Computed values

- an O vacancy near the interface of amorphous SiO2 on amorphous InGaZnO4, 1.5 Å into the amorphous SiO2 from interface 2, at a site bonded to 2 Si: HSE06 (remark: one site in one model; one charge is only metastable; includes a wider rearrangement of the stack; the carrier is trapped on other atoms nearby; a lower state of another sort isn't counted; not converged with the cell's size; this method missed its lab check) trap energy ET − EV for the +1/0 transition, with respect to the a-SiO₂ valence band 3.95 eV, (+1/0) charge transition level below the CBM of amorphous SiO₂ 3.52 eV
- O vacancy near the interface between monoclinic HfO₂(001) and amorphous SiO₂, HfO₂ on top, 0.7 Å into the monoclinic HfO2 from interface 1, at a site bonded to 2 Hf: HSE06 (remark: one site in one model; this method missed its lab check) trap energy ET − EV for the +1/0 transition, with respect to the a-SiO₂ valence band 5.06 eV, (+1/0) charge transition level below the CBM of amorphous SiO₂ 2.42 eV
- V_O near the orthorhombic Hf₀.₅Zr₀.₅O₂(100)/amorphous SiO₂ interface, 5.7 Å into the orthorhombic Hf0.5Zr0.5O2 from interface 2, at a site bonded to 2 Hf + 1 Zr: HSE06 (remark: one site in one model; a metastable level; this method missed its lab check) trap energy ET − EV for the -1/-2 transition, with respect to the a-SiO₂ valence band 5.31 eV, (-1/-2) charge transition level below the CBM of amorphous SiO₂ 2.17 eV
- O vacancy near the SiO₂/GaN interface, polar faces of GaN, 1.8 Å into the amorphous SiO2 from interface 2, the N face, (000-1), of GaN against SiO2, at a site bonded to 1 Ga + 1 Si: HSE06 (remark: one site in one model; a metastable level; the defect moves or rebonds away from this site; not converged with the cell's size; this method missed its lab check) trap energy ET − EV for the +1/0 transition, with respect to the a-SiO₂ valence band 2.38 eV, (+1/0) charge transition level below the CBM of amorphous SiO₂ 5.10 eV
- an O vacancy near the interface of SiO2 on 4H-SiC(11-20), 1.7 Å into the amorphous SiO2 from interface 2, at a site bonded to 2 Si: HSE06 (remark: one site in one model; a metastable level; the defect moves or rebonds away from this site; this method missed its lab check) trap energy ET − EV for the +1/0 transition, with respect to the a-SiO₂ valence band 3.18 eV, (+1/0) charge transition level below the CBM of amorphous SiO₂ 4.29 eV
- near-interface V_N in a SiO₂/Si₃N₄ stack, 2.4 Å into the amorphous Si3N4 from interface 2, at a site bonded to 3 Si: HSE06 (remark: one site in one model; this method missed its lab check) trap energy ET − EV for the 0/-1 transition, with respect to the a-SiO₂ valence band 5.04 eV, (0/-1) charge transition level below the CBM of amorphous SiO₂ 2.43 eV
- Ge vacancy near the interface of SiO2 on relaxed Si0.75Ge0.25(001), 7.9 Å into the Si0.75Ge0.25 from interface 1, at a site bonded to 1 Ge + 3 Si: HSE06 (remark: one site in one model; this method missed its lab check) trap energy ET − EV for the 0/-1 transition, with respect to the a-SiO₂ valence band 4.55 eV, (0/-1) charge transition level below the CBM of amorphous SiO₂ 2.92 eV
- H_i close to the Si(111)–SiO₂ boundary, 0.1 Å into the amorphous SiO2 from interface 2, bonded to 2 Si at charge +1, bonded to 1 Si at charge -1: HSE06 (remark: one site in one model; a metastable level; this method missed its lab check) trap energy ET − EV for the 0/-1 transition, with respect to the a-SiO₂ valence band 4.50 eV, (0/-1) charge transition level below the CBM of amorphous SiO₂ 2.97 eV